Calculated properties

Within LDA, MnMo₇ [P4/mmm] is found to have a density of states within about 0.2 eV of the Fermi energy of 0.893 states/eV per atom, a spin polarization near the Fermi level of 9.23 % and a largest local spin magnetic moment μ_spin of 0.406 μB.